DFT results

GGA-PBEsol run on isolated Cu(ads) on biaxially strained Rh(111) (ε = −3%, compressive) (remark: not checked against measurements) finished: adatom migration barrier for hopping in the most favourable direction = 0.111 eV
r²SCAN run on TiAl in P4/mmm, free-standing 0.42 nm thick (110) film, indices of the four-atom cell, 3 atomic layers, both faces Al-terminated, 300 K, current along [001] (remark: not checked against measurements) finished: conductance per unit width in the ballistic limit (Fermi energy shifted by -0.2 eV) = 3.95 G₀/nm, conductance per unit width in the ballistic limit (Fermi energy shifted by -0.1 eV) = 3.13 G₀/nm, conductance per unit width in the ballistic limit (Fermi energy shifted by +0.1 eV) = 3.10 G₀/nm, conductance per unit width in the ballistic limit (Fermi energy shifted by +0.2 eV) = 3.10 G₀/nm
r²SCAN run on amorphous In-Ga-Zn oxide (In:Ga:Zn = 5:1:6), H atom (of a hydroxyl; nearest O at 0.999 and 1.54 Å; its O has Zn at 2.05 Å (which has 4 O), Zn at 2.06 Å (5 O), In at 2.18 Å (6 O)) at interstitial H (charge -1; as a hydroxyl; nearest metals Zn at 2.4 Å, Zn at 2.5 Å, Zn at 2.5 Å, Ga at 2.7 Å and In at 2.8 Å) (remark: such values missed their lab check, which had only other elements; a learned potential made the glass; it may ionize in a larger cell; metals trap two of the electrons, and in HSE06 such forms are almost never as stable as charge +1; includes a lasting rearrangement of the glass) finished: quadrupolar coupling C_Q(²H) = 0.191 MHz, EFG asymmetry parameter η = 0.06
r²SCAN run on copper interstitial in amorphous Ta4N, largest interstitial voids as initial sites, relaxed, arithmetic mean over sites (remark: a learned potential made the glass) finished: Bader charge of Cu at rest = -0.98 e, V_Bader(Cu) at the energy minimum = 14.7 Å3, magnetic moment of Cu at rest = 0.0 Bohr magnetons, distance from Cu to its nearest neighbor at rest = 2.43 Å
HSE06 on r2SCAN geometries run on non-crystalline In–Ga–Zn oxide with [In]:[Ga]:[Zn] = 1:1:4, O atom (bonded to 1 In and 3 Zn; 3.80 Å from the defect) at an O vacancy holding two H (charge 0; as two H on metals; the missing O was bonded to 4 Zn; nearest metals Zn at 1.9 Å, Zn at 2.0 Å, Zn at 2.1 Å, Zn at 2.1 Å and Zn at 3.7 Å) (remark: such values missed their lab check; a learned potential made the glass; includes a lasting rearrangement of the glass) finished: nuclear quadrupole coupling constant C_Q of ¹⁷O = -2.84 MHz
RPBE run on L12 scandium trialuminide, Sc vacancy (VSc) (remark: not checked against measurements) finished: elastic dipole P, with Pij = P δij (positive for expansion of the host) = -3.4 eV
r2SCAN + T-matrix and Boltzmann transport run on zinc-blende GeSi, interstitial Li (Li_i), ordered structure, +1 charge state, defect concentration 1×10²⁰ cm⁻³, electron-phonon scattering neglected (remark: this method missed its lab check on dopants that give free carriers; the real, disordered material conducts heat much less well) finished: loss of lattice thermal conductivity (LTC) at 300 K = 16 %, defect-induced thermal resistivity at 300 K = 1.5 m K/kW
RPBE//rev-vdW-DF2 run on the reaction CCHCHCCC* → CCHCHCC* + C* on Ru(10-11) (remark: not checked against measurements) finished: ΔE of reaction with adsorbates at infinite separation = -0.38 eV
HSE06-D3(BJ)//r2SCAN+rVV10 run on amorphous Si3N4 surface terminated with 4.3 NH2 and 4.3 NH per nm², etch step (*N)3Si(NH2) + HF(g) → (*N)3SiF + NH3(g) (HF replacing NH2, with a neighbouring group of the surface as the proton's relay), initial coordination shell of the reacting Si: 4 N at 1.72, 1.75, 1.77 and 1.77 Å, scissile bond 1.72 Å, supercell area 1.16 nm² (remark: one patch of a glass that a learned potential made; one site of one small amorphous model; the surface is metastable, as it has a lower form) finished: calculated thin-slab energy gap before the reaction step, taking surface states into account = 4.34 eV, slab HOMO energy vs. vacuum before the reaction step = -5.17 eV, lowest unoccupied level of the slab relative to the vacuum level before reaction = -0.83 eV
HSE run on near-interface N dangling bond back-bonded to three Ga for SiO2 on polar GaN faces, at a depth of 1.0 Å in GaN, measured from interface 2 between its N face (000-1) and SiO2 (remark: one site in one model) finished: M_tot (spin) for charge state -1 = 0.00 Bohr magnetons, nearest-neighbour distance of the N atom (N–Ga), q = -1 = 1.836 Å, IAO charge of the N atom, charge state -1 = -0.92 e
r²SCAN run on polar orthorhombic (Pca21) HfO2, (101) film at -2% biaxial strain (remark: not checked against measurements) finished: unit-cell parameter a = 5.244 Å, lattice parameter b = 4.929 Å, unit-cell parameter c = 5.054 Å
LC-ωPBE-D3(BJ)/SMD//B3LYP-D4 run on aqueous cleavage of the Si-O bond of SiF2-O in the ring SiF2O(SiH2O)3 (a cluster model of SiO2) by water (helped by H3PO4), 3 extra explicit H2O, [etchant] = 1 M, associative pathway (remark: this method missed its lab check) finished: activation free energy at 25 °C (largest rise from the reactants or any earlier minimum) = 47.8 kJ/mol, log10 k (Eyring, per bond, k in s⁻¹, 25 °C, 1 M etchant) = 4.4
r2SCAN+rVV10 run on bare W(110), (cyclopentadienyl)tris(dimethylamido)hafnium adsorbed on a full inhibitor layer of trimethylamine (bound by NMe3 → C3H8N* + ½ H2; 3.4 per nm²), less one molecule per cell,, 1.48 nm² cell finished: shortest hydrogen–tungsten distance, from the molecule to the surface = 3.02 Å, precursor Hf height relative to the top of the undisturbed layer (highest heavy atom) = 2.7 Å, net charge of the adsorbed molecule by Bader charge analysis = -0.06 e
rev-vdW-DF2//r2SCAN+rVV10 run on a-Al2O3 slab with 7.2 surface OH per nm², inhibitor layer of 1-hexyne (bound by BuCCH + H* → C6H11*), simulation cell cross-section 1.11 nm² (remark: r2SCAN+rVV10 missed its lab check on layers' densities and losses; one patch of a glass that a learned potential made; sensitive to the site; the slab has a lower form; this layer may not form) finished: saturation coverage θ_sat (filled until no sites remain or further molecules gain over 0.6 eV less than the first) = 3.6 molecules per nm²
r2SCAN+rVV10 run on H2S on α-cristobalite SiO2(101) with 2.4 trimethylsiloxy and 2.4 OH groups per nm², associative (non-dissociative) adsorption at 0.61 nm⁻² (remark: one of several forms of this termination) finished: q_ads (Bader, net) = 0.03 e, VL shift upon adsorption = 0.03 eV
B2GP-PLYP-D3(BJ)//ωB97X-D3(BJ) run on gaseous Si(tBu)F3, name: (tert-butyl)trifluorosilane (remark: not checked against measurements; the ion is at best metastable) finished: vertical photodetachment energy of the anion = 1.56 eV
r²SCAN run on amorphous-phase InGaZnO4, O atom (bonded to 1 Ga and 3 Zn; 2.90 Å from the defect) at an O vacancy holding one H (charge -1; as H on metal; the missing O was bonded to 3 In and 1 Zn; nearest metals Zn at 1.7 Å, In at 2.0 Å, In at 2.3 Å, In at 2.3 Å and Zn at 3.0 Å) (remark: such values missed their lab check; a learned potential made the glass; it may ionize in a larger cell; metals trap two of the electrons, and in HSE06 such forms are almost never as stable as charge +1) finished: nuclear quadrupole coupling constant C_Q of ¹⁷O = 2.23 MHz, EFG asymmetry parameter η = 0.75
transition-state theory on optB88-vdW//r2SCAN+rVV10 run on bare Cu(111) surface, phenylphosphonic acid adsorbed, simulation cell cross-section 0.88 nm² (remark: not checked against measurements) finished: kB T² d ln k_des/dT for molecular desorption at 250 °C = 1.16 eV, 150 °C rate constant for desorption as the intact molecule, as log10(k/s⁻¹) = 4.1, 250 °C rate constant for desorption as the intact molecule, as log10(k/s⁻¹) = 6.8, 350 °C rate constant for desorption as the intact molecule, as log10(k/s⁻¹) = 8.6, 450 °C rate constant for desorption as the intact molecule, as log10(k/s⁻¹) = 9.8
binary-encounter-Bethe (BEB) theory on Hartree-Fock orbitals with an ωB97M-V threshold run on gaseous SnF4(thf), name: tetrafluoro(tetrahydrofuran)tin (remark: not checked against measurements) finished: peak value of the total electron ionisation cross-section Q_ion = 16.3 Å², position of the maximum in the electron ionisation cross-section = 98 eV
CCSD(T)-corrected RPA+rSE//r2SCAN+rVV10 run on AlMe2Cl adsorbed on diamond(100)-(2×1), with one H on each dimer atom, associative (non-dissociative) adsorption at 0.99 nm⁻² (remark: not checked against measurements; the cluster correction is less sure than usual; counts from the monomer, though the vapour can be largely dimers) finished: electronic adsorption energy ΔE_ads, exothermic negative = -0.39 eV
scalar-relativistic r2SCAN run on an isolated pair of neutral N and Ir atoms, lowest electronic state found, the interaction energy over the bare nuclei's repulsion (remark: not checked against measurements; lacks spin-orbit coupling, which matters here) finished: V(r)/[Z₁Z₂e²/(4πε₀r)] at a separation of 1.4 Å = -0.000675, V(r)/[Z₁Z₂e²/(4πε₀r)] at a separation of 1.5 Å = -0.00102
ωB97M-V/SMD//B3LYP-D4 with no outer waters run on aqueous [Co(C3H4N2)(H2O)5]³⁺, octahedral, quintet, ligand bound by 1 ring N, protonated at ring N; ligand, in any protonation state: imidazole (remark: a ligand is largely a radical, so the oxidation state is only formal; a species may have a lower form) finished: Co-N(ring) bond order (Wiberg) = 0.17, Co–OH2 Wiberg bond index = 0.16
ωB97M-V/SMD//B3LYP-D4 run on the first intermediate in the aqueous oxidation of the Ge-Si bond of Ge(OH)2F-SiH3 (a cluster model of SiGe) by H2O2, 3 further explicit waters, etchant at 1 mol/L, multistep oxidation; at this point: with the bond whole finished: WBI(Ge–Si_leaving) = 0.65, IAO charge on the central Ge atom = 1.15 e, IAO charge on the leaving Si = 0.70 e
ωB97M-V//ωB97X-D3(BJ) run on gas-phase dissociation GeCl(NMe2)2⁺ → GeCl(NMe2)⁺ + NMe2 (remark: not checked against measurements) finished: ΔE of dissociation at 0 K = 2.74 eV
LDA run on wurtzite AlN with Zn on 16.7% of the cation sites and Si on 16.7% of the cation sites, (0001) film at +1% biaxial strain, one quasi-random Al32Zn8Si8N48 cell (remark: not checked against measurements) finished: low-frequency dielectric constant for E ⊥ c, clamped cell = 9.06, εzz (static, z ∥ c) at constant strain = 10.24
ωB97M-V//ωB97X-D3(BJ) run on dissociative electron attachment to gas-phase NiI yielding I⁻ and Ni (remark: not checked against measurements) finished: 0 K thermochemical threshold energy = 0.03 eV
r2SCAN + spin-orbit coupling + Boltzmann transport with a constant mean free path run on delta-Pd2Al3 in P-3m1, trigonal, r²SCAN geometry (remark: not checked against measurements) finished: orbital MR (B ⊥ I, Bλ = 100 T nm, three-axis average) = 0.72 %, orbital MR (B ⊥ I, Bλ = 1000 T nm, three-axis average) = 25 %, longitudinal orbital magnetoresistance Δρ/ρ at Bℓ = 100 T nm, averaged over three axes = 0.27 %, longitudinal orbital magnetoresistance Δρ/ρ at Bℓ = 1000 T nm, averaged over three axes = 6.5 %
optB88-vdW//rev-vdW-DF2 run on COH on Si-terminated tetragonal WSi2(112) (remark: the same calculation in rev-vdW-DF2 missed its lab check) finished: formation energy relative to CH4(g), H2O(g) and H2(g) = 1.84 eV
r2SCAN-D4//ωB97X-D3(BJ) run on gaseous IrBr3, name: iridium tribromide (remark: not checked against measurements) finished: ionization energy without geometry relaxation = 8.86 eV, EA_vert = 2.91 eV
r²SCAN run on Cl on O's site in a stack of monoclinic HfO2(010) between W(110) electrodes, 1.9 Å from the electrode's outer plane at interface 1, at a site bonded to 1 Hf + 2 W, 9.4×10¹³ per cm² (remark: one site in one model; includes another atom's leaving its site; only its sign was checked against measurements) finished: Δφbn (positive if EWF rises) = 0.03 eV
r2SCAN ΔSCF on r2SCAN+rVV10 geometries run on bare Mo(110), N atom (in C4H12N2Sn; bonded to 2 C and Sn) of reacted Sn(NMe2)4 (split into C4H12N2Sn (on Mo) and 2 × C2H6N (on Mo)), coverage 0.89 per nm² (remark: not checked against measurements; other products may be lower) finished: nitrogen 1s binding-energy shift due to initial-state effects, relative to N bonded to 2 C and Sn in an isolated TDMASn molecule, aligned to vacuum by adding the adsorbate-free slab's work function = 1.28 eV
scalar-relativistic LDA run on single gas-phase pair of neutral Re and Pt atoms, lowest-energy state found, separate α and β spatial orbitals (remark: unlike r2SCAN's) finished: 2M_S at R = 1.3 Å = 1, 2M_S at R = 1.8 Å = 3